We ran r2SCAN+rVV10 on the reaction GeH4(g) → GeH3* + H* (dissociative adsorption; GeH3 goes to the Sn atom and H to the Ge atom) at the two atoms of one dimer (bare Ge and bare Sn) on clean Ge(001)-2×1 (2.56 nm² cell) (remark: the saddle covers only part of the step) and found that its TS distance between the Ge and Sn atoms that become bonded is 3.53 Å, its TS distance between the H and Ge atoms that become bonded is 1.62 Å, its transition-state interatomic distance of the Ge–H bond broken in the reaction is 2.03 Å and its minimum possible magnitude of the imaginary frequency at the saddle point is 353 cm⁻¹.